{"formula": "LaRuSn3", "sg": "I4mm", "case": "119Sn Mössbauer spectrum", "xc": "r²SCAN", "mean isomer shift against CaSnO3 or SnO2 [mm/s]": 2.02}
{"formula": "Sn6NbOF15", "sg": "Cc", "case": "119Sn Mössbauer spectrum", "xc": "r²SCAN", "mean isomer shift against CaSnO3 or SnO2 [mm/s]": 3.61}